DFT results

- K₆MoPO₆F₅ (space group P3m1): r2SCAN volume 17.1 Å³/atom
- ZrNi₄Be (space group P6/mmm): r2SCAN net moment 0.00 μB/atom
- La₂Co₁₅Br₂ (space group P3̄), transition: Curie: PBE force theorem, Monte Carlo Curie temperature by the force theorem 1050 K
- α-aluminium oxyhydroxide: HSE06 calculated band gap 7.64 eV
- Mn₆NiGaSn (space group P3m1): r2SCAN largest atomic moment 3.82 μB, magnetisation 0.00 T, size of the spin polarisation at Fermi level 0.0 %, lead of parallel spins over the best other order -157.2 meV per magnetic atom
- YZnPO (space group R3̄m): r2SCAN density 5.03 g/cm³, energy above competing phases 25 meV/atom, cohesive energy 5.01 eV/atom
- B2 VMn: r2SCAN net moment 0.10 μB/atom
- HfRe (space group Pm3̄m): r2SCAN (remark: with spin-orbit coupling) energy above competing phases 33 meV/atom